According to r²SCAN on HSE06 geometries, antisite Ga on the P sublattice (GaP) in zinc-blende GaP (charge 0, spin 1, about C3v symmetry, nucleus: P with 4 Ga at 2.36 to 2.37 Å, 3.86 Å from the atom with the most spin, mean of 6 alike) (remark: the ground state is unsure; the isotropic part lacks core polarization) has an isotropic ³¹P hyperfine coupling a of 40.9 MHz and an axial ³¹P hyperfine coupling b (A∥ = a + 2b) of 11.8 MHz.